Simulation summary

| formula | case | method | remark | result |
|---|---|---|---|---|
| Br atom elimination from IrCl3Br upon gas-phase electron capture to leave the IrCl3⁻ anion | - | PBE0-D3(BJ)//ωB97X-D3(BJ) | not checked against measurements; includes a large, rough spin-orbit shift; a ground state's spin is unsure | thermodynamic threshold (T = 0 K) -1.39 eV |
| aqueous GeF3-H + HF2⁻ reaction (Ge-H bond broken) | 3 further explicit waters, etchant at 1 mol/L, associative path | DLPNO-CCSD(T)/CBS//B3LYP-D4 plus ωB97M-V/SMD solvation | this method missed its lab check; no saddle was found, so a constrained structure stands in for it; in ωB97M-V/SMD it lies below a neighboring minimum, so is no barrier from that side | first transition-state free energy referenced to the reactants at infinite separation (germanium–fluorine bond formation, 25 °C) 34.6 kJ mol⁻¹ |
| adlayer of Cp on Si-terminated TiSi(210) (axes b < c < a) | 1.95 nm² cell | rev-vdW-DF2 | a forced packing, past saturation | work function Φ at 4.6 nm⁻² 4.44 eV; average Bader charge per adsorbate at a coverage of 4.6 nm⁻² -0.55 e |
| the gas-phase ion-pair formation e⁻ + SiH2(NEtMe) → SiH2⁻ + NEtMe⁺ (rearranged) + e⁻ | - | ωB97M-V//ωB97X-D3(BJ) | not checked against measurements | thermodynamic threshold (T = 0 K) 7.03 eV |
| Re in bcc Mo at the Σ = 3 symmetric tilt boundary, GB plane (112), rotation axis [1-10] | one solute atom per 0.73 nm² | r2SCAN | this method missed its lab check | segregation energy at the preferred site with respect to the substitutional position in bulk Mo (negative = exothermic) -0.15 eV |
| intermediate in the gas-phase ligand-exchange reaction TiI4 + Al(CH3)2Cl → TiClI3 + Al(CH3)2I | singlet, with both the old and the new bonds | ωB97X-D3(BJ) | - | S_rel (298 K, 1 bar, separated reactants as zero) -161.9 J/(mol K); sum of Hirshfeld atomic charges Σq over the fragment from reactant 1 0.05 e |
| cubic AlAs | Si_Al-O_As associate, charge +1, C3v symmetry, atom: the defect's O, with 3 Al as neighbours | r2SCAN | - | ω_E (stiffest axis, all other atoms clamped) 433 1/cm; second-highest vibrational wavenumber from the single-atom partial Hessian (all other atoms frozen) 432 1/cm; Einstein-oscillator wavenumber ν̃_E for one atom vibrating along its axis of smallest force constant in an otherwise rigid lattice 310 1/cm |
| reaction Ir(EtCp)(cod)* → Ir(cod)* + (EtCp)* on Ir(111) precovered with 5.6 NH per nm² | 1.61 nm² cell, cod: 1,5-cyclooctadiene | RPBE//rev-vdW-DF2 | the layer has a lower arrangement that the search missed; the layer rearranges into a higher form than its reference, and a lower one may exist; the search may have missed a lower arrangement of the layer; the path may rise further; only an estimate, as no saddle converged | apparent activation barrier, referenced to the gas-phase reactant 3.30 eV |